r2SCAN+D3(BJ) predicts that As2H2O6Ti (P-3) has a second-order elastic constant C13 of 21.31 GPa, a second-order elastic constant C33 of 38.33 GPa, a second-order elastic constant C44 of 29.49 GPa and a ν_H of 0.146.

WC gives Al2CuMo (P4/mmm) a net spin moment of 0.08 μ_B/atom.

r2SCAN meta-GGA predicts that ZnO2 (Pa-3) (-4.5% biaxial strain in the (001) plane) (remark: without LO-TO splitting) has a highest-frequency Γ mode without LO–TO splitting of 910 cm-1.

PET-OMat-S (machine-learned potential) gives Al3AsP2 (P3m1) a formation energy of -0.57 eV atom⁻¹.

r2SCAN meta-GGA gives Pb4SnSe2Te3 (R3m) a theoretical minimum direct energy gap of 0.622 eV.

HSE06+D3(BJ) gives HfS5SeTiZr (Cm) a V/N of 20.7 Å³/atom.

HSE06 hybrid DFT predicts that C2GaSnV4 (P-6m2) has a bulk elastic modulus of 191 GPa.

HISS+SOC predicts that ordered Zn0.75Cd0.25Te (Amm2) has a theoretical minimum direct energy gap of 2.102 eV.

GAM predicts that In3Pd3Pt3Sc2Zr (Imm2) has a formation energy of -0.78 eV atom⁻¹.

HSE06 hybrid DFT gives ordered In0.125Ga0.5Al0.375N (R3m) a formation energy of -0.77 eV atom⁻¹.

PET-MAD-S 1.6 (machine-learned potential) predicts that Ag2AuF6Na3 (C2/m) has a bulk elastic modulus of 39 GPa.

HISS gives Hf2TiS4Se2 (P3m1) a theoretical minimum direct energy gap of 1.382 eV.

PBEsol+DMFT gives CHf2N3Nb2 (P4/mmm) a theoretical energy gap of 0.00 eV.

PET-OMAD-S (machine-learned potential) gives Ba3S4Sn (Pmm2) a Voigt–Reuss–Hill shear modulus of 19.04 GPa, a VRH-averaged elastic modulus E of 49.65 GPa, a ν_H of 0.304, an aggregate compressional wave velocity V_P of 3.871 km s⁻¹, a v_t (polycrystal) of 2.055 km s⁻¹ and an elastic-constant Debye temperature T_D of 219.2 K.

r2SCAN meta-GGA gives As2Ba3Br3PSr3 (Cm) (+2.4% biaxial strain in the (010) plane) an a-axis lattice constant of 8.222 Å, a b of 13.71 Å, a c-axis lattice parameter of 8.302 Å, a theoretical density of 4.118 g cm⁻³, a mean nearest-neighbour (NN) spacing of 3.182 Å and a distance from barium to the closest atom in its first coordination shell of 3.166 Å.

BEEF-vdW gives CoIrMo2Ru2Si6 (Fmm2) a V/N of 15.4 Å³/atom.